{"formula": "β-Ga2O3(010) contacted by WP2", "xc": "DFT (r2SCAN)", "interface energy [J m⁻²]": 2.32}
{"formula": "Si(110) contacted by LaIr2", "xc": "DFT (r2SCAN)", "interface energy [J m⁻²]": -0.18}
{"formula": "Hf3Si2 on Si(111), with segregated F", "xc": "DFT (r2SCAN)", "interface energy [J m⁻²]": 0.00}
{"formula": "Cd on GaAs(110)", "xc": "DFT (r2SCAN)", "interface energy [J m⁻²]": 0.65}
{"formula": "4H-SiC(0001) contacted by Os", "xc": "DFT (r2SCAN)", "interface energy [J m⁻²]": 1.97}
{"formula": "InGaP2(001) contacted by YCu2", "xc": "DFT (r2SCAN)", "interface energy [J m⁻²]": -1.20}
{"formula": "In2AsP(001) contacted by Ca", "xc": "DFT (r2SCAN)", "interface energy [J m⁻²]": -3.73}
{"formula": "Ge(111) contacted by In", "xc": "DFT (r2SCAN)", "interface energy [J m⁻²]": 0.30}
{"formula": "GaAs(001) contacted by Mg", "xc": "DFT (r2SCAN)", "interface energy [J m⁻²]": -0.12}
{"formula": "ZnO(10-10) contacted by AuGa", "xc": "DFT (r2SCAN)", "interface energy [J m⁻²]": 0.77}
{"formula": "WSi2 on InAlP2(001)", "xc": "DFT (r2SCAN)", "interface energy [J m⁻²]": 2.02}
{"formula": "IrO2 on SiGe(110)", "xc": "DFT (r2SCAN)", "interface energy [J m⁻²]": -4.75}
{"formula": "ZnO(10-10) contacted by ZrRh3", "xc": "DFT (r2SCAN)", "interface energy [J m⁻²]": 0.30}
{"formula": "Si(001) contacted by Rh2Si, with Ir segregation", "xc": "DFT (r2SCAN)", "interface energy [J m⁻²]": 0.20}
{"formula": "ZnS(001) contacted by ZrH", "xc": "DFT (r2SCAN)", "interface energy [J m⁻²]": -1.37}
{"formula": "Si(110) contacted by MoSi2, with Ir segregation", "xc": "DFT (r2SCAN)", "interface energy [J m⁻²]": 1.09}
{"formula": "BaSi6 on ZnO(10-10)", "xc": "DFT (r2SCAN)", "interface energy [J m⁻²]": -0.74}
{"formula": "Ge(110) contacted by MoRh3", "xc": "DFT (r2SCAN)", "interface energy [J m⁻²]": -0.05}
{"formula": "c-BN(110) contacted by Ti2Pd", "xc": "DFT (r2SCAN)", "interface energy [J m⁻²]": 2.40}
{"formula": "AlSb(001) contacted by Er3Si5", "xc": "DFT (r2SCAN)", "interface energy [J m⁻²]": 0.30}
{"formula": "AlGaSb2(001) contacted by Na", "xc": "DFT (r2SCAN)", "interface energy [J m⁻²]": -1.22}
{"formula": "Pt3Te4 on ZnO(10-10)", "xc": "DFT (r2SCAN)", "interface energy [J m⁻²]": 0.88}
{"formula": "ZnTe(001) contacted by Au3In", "xc": "DFT (r2SCAN)", "interface energy [J m⁻²]": 0.39}
{"formula": "AlSb(001) contacted by YGa6", "xc": "DFT (r2SCAN)", "interface energy [J m⁻²]": 0.21}
{"formula": "ZnO(0001) contacted by YRh", "xc": "DFT (r2SCAN)", "interface energy [J m⁻²]": -2.49}
{"formula": "InGaAs2(110) contacted by YGe", "xc": "DFT (r2SCAN)", "interface energy [J m⁻²]": -0.36}
{"formula": "VNi2 on InGaP2(001)", "xc": "DFT (r2SCAN)", "interface energy [J m⁻²]": 0.39}
{"formula": "InAs(110) contacted by PtGe2", "xc": "DFT (r2SCAN)", "interface energy [J m⁻²]": 0.66}
{"formula": "ZnO(0001) contacted by ScRh3", "xc": "DFT (r2SCAN)", "interface energy [J m⁻²]": -1.24}
{"formula": "RuB2 on GaN(10-10)", "xc": "DFT (r2SCAN)", "interface energy [J m⁻²]": 1.66}
{"formula": "NiSi on Si(111), with segregated H", "xc": "DFT (r2SCAN)", "interface energy [J m⁻²]": 1.20}
{"formula": "ZnO(000-1) contacted by CuAl", "xc": "DFT (r2SCAN)", "interface energy [J m⁻²]": -2.42}